When O interstitial in 3:1:1 (In:Ga:Zn) amorphous In-Ga-Zn oxide (at a site where it rests at charge 0 as a peroxide ion, with O bonded to Zn at 2.01 Å, Zn at 2.01 Å, Zn at 2.09 Å, and O bonded to Zn at 1.95 Å, In at 2.42 Å, Zn at 2.46 Å, Fermi level at the conduction band minimum, against ½O2) is calculated with DD-PBE0 (remark: a learned potential made the glass; not checked against measurements, and a related check on crystals missed; a single hole may be bound too weakly; one site in one model), the formation energy in charge state -1 is 0.40 eV.

We ran ωB97M-V//ωB97X-D3(BJ) on the gas-phase dissociative ionization e⁻ + In(O)H → InH⁺ + O + 2 e⁻ (remark: not checked against measurements) and found that its thermodynamic energy threshold E_thr at 0 K is 11.26 eV.

When an O atom (bonded to 1 In, 1 Ga and 1 Zn; 2.77 Å from the defect) at interstitial H (charge -1; as a hydroxyl; nearest metals Zn at 2.3 Å, In at 2.6 Å, Ga at 2.7 Å, In at 2.8 Å and Ga at 2.8 Å) in amorphous 1:1:4 indium-gallium-zinc oxide is calculated with HSE06 on r2SCAN geometries (remark: such values missed their lab check; a learned potential made the glass; it may ionize in a larger cell; metals trap two of the electrons, and in HSE06 such forms are almost never as stable as charge +1), the ¹⁷O quadrupolar coupling constant C_Q is 4.87 MHz.

We ran B2GP-PLYP-D3(BJ)//ωB97X-D3(BJ) on the gas-phase ion-pair formation e⁻ + SnMe2(NH2)2 → SnMe2(NH2)⁺ + NH2⁻ + e⁻ (remark: not checked against measurements) and found that its thermodynamic energy threshold E_thr at 0 K is 8.69 eV.

When a Ga atom (bonded to 4 O at 1.81 to 1.88 Å) (the lower in coupling of 2 such) in amorphous In-Ga-Zn oxide (In:Ga:Zn = 3:1:2) (defect-free, quenched sample 7) is calculated with r2SCAN (remark: such values missed their lab check; a learned potential made the glass), the C_Q (e²qQ/h) of ⁷¹Ga is 11.4 MHz and the quadrupolar asymmetry is 0.41.

When the reaction GaH(g) → GaH* (adsorption of a growth species) on H-passivated AlN(0001) (2×2) surface with N adatoms (1.00 nm² slab cell) is calculated with HSE06-D3(BJ)//r2SCAN+rVV10 (remark: not checked against measurements; a bond of the slab itself opens), the adsorption energy (negative values indicate binding) is -2.13 eV.

We ran r2SCAN+rVV10//rev-vdW-DF2 on the reaction Mo(PF3)6* → Mo(PF3)5* + PF3* on Si-terminated tetragonal MoSi2(112) precovered with 15.7 Si per nm² (1.65 nm² cell) (remark: the same calculation in rev-vdW-DF2 missed its lab check on clean surfaces' barriers; the surface itself rearranges; the layer rearranges into a lower form than its reference; the search may have missed a lower arrangement of the layer; the layer is metastable) and found that its ETS − EIS, with the adsorbed reactant as initial state is 1.10 eV, its reverse reaction barrier with respect to separately adsorbed products is 1.71 eV and its Ea,app (from the gas-phase reactant) is -0.05 eV.

When the transition state in the aqueous cleavage of the In-N bond of In(OH)F(H2O)-NHIn(OH)2(H2O) (a cluster model of InN) by OH⁻ (3 further explicit waters, etchant at 1 mol/L, hydrolysis; at this point: In-N breaks) is calculated with ωB97M-V/SMD//B3LYP-D4, the WBI(In–N_leaving) is 0.09, the net atomic charge of the indium centre from intrinsic atomic orbitals is 1.58 e and the q_IAO(leaving N) is -1.03 e.